{"formula": "PbCd₅S₂Se₄", "sg": "Cm", "case": "+0.75% uniaxial strain along [010]", "xc": "PBEsol", "strain energy [meV atom⁻¹]": 0.158, "uniaxial stress (tension positive) [GPa]": 0.297}
{"formula": "AlBSb2", "case": "sheet", "xc": "PBEsol", "lattice constant a [Å]": 3.979, "cell length b [Å]": 7.166, "average nearest-neighbour interatomic distance [Å]": 2.250, "geometric thickness (center to center of the outermost atoms) [Å]": 0.000}
{"formula": "PbSnSTe", "sg": "C2/m", "case": "-1% uniaxial strain along [010]", "xc": "PET-MAD-S 1.6 (machine-learned potential)", "strain energy [meV atom⁻¹]": 0.429, "uniaxial stress (tension positive) [GPa]": -0.462}
{"formula": "ordered Si₀.₅Ge₂.₅N₄", "sg": "Pm", "case": "-0.8% biaxial strain in the (001) plane", "xc": "PBE", "strain energy [meV atom⁻¹]": 2.005, "avg. in-plane stress (+ = tension) [GPa]": -2.846}
{"formula": "BaCaCu₄O₄", "sg": "I4̄m2", "xc": "LDA", "electron effective mass m* [m₀]": 0.37}
{"formula": "TiMoSe₄", "sg": "P6̄m2", "case": "-1.5% uniaxial strain along [0001]", "xc": "PBE+D3(BJ)", "cell volume per atom [Å^3/atom]": 20}
{"formula": "In₄SbN₃", "sg": "P4̄3m", "xc": "r2SCAN+D3(BJ)-ATM", "νH": 0.369, "estimated Vickers hardness (empirical correlation) [GPa]": 4.283, "longitudinal wave velocity of the polycrystalline aggregate [km/s]": 4.532, "transverse sound velocity vt of the polycrystalline aggregate [km/s]": 2.064, "Debye temperature from elastic constants [K]": 257.7}
{"formula": "MgZn₅O₆", "sg": "P3m1", "xc": "MACE-MPA-0 (machine-learned potential)", "B0 [GPa]": 129}